DFT-PBEsol gives B substituting for Si in ZnSnSi2O7 [C2] (1 in 6) a substitution energy of 3.85 eV.
DFT (LDA) predicts that S substituting for N in MgGeN2 [R-3m] (1 in 14) (remark: doubtful: it includes the strain energy of another functional's geometry) has a substitution energy of 3.12 eV.
DFT (r2SCAN) gives Sb incorporated on the Mg sublattice (Sb_Mg) in magnesia (sublattice concentration 1/27) (remark: doubtful: it includes the strain energy of another functional's geometry) a substitution energy of 10.14 eV.
SCAN gives W incorporated on the Zr sublattice (W_Zr) (next to 6 Ge and 4 Si) in ZrTiSi2Ge2 [No. 3] (sublattice concentration 1/4) (remark: doubtful: it includes the strain energy of another functional's geometry) a substitution energy of 1.50 eV.
DFT-PBE predicts that Ga incorporated on the Al sublattice (Ga_Al) (next to 9 Al and 3 Mo) in NbMoAl10 [No. 148] (sublattice concentration 1/40) has a substitution energy of 0.27 eV.
DFT-PBEsol gives Pd incorporated on the Au sublattice (Pd_Au) in CsCl-type MgAu (sublattice concentration 1/16) (remark: doubtful: it includes the strain energy of another functional's geometry) a substitution energy of -0.27 eV.
DFT-PBEsol predicts that Si incorporated on the Ge sublattice (Si_Ge) in TiRuGe [No. 129] (sublattice concentration 1/8) has a substitution energy of -0.28 eV.
PET-OMat-S (machine-learned potential) predicts that La incorporated on the Ba sublattice (La_Ba) (5-fold site) in Ba5Al5Pb [No. 187] (sublattice concentration 1/15) has a substitution energy of -0.10 eV.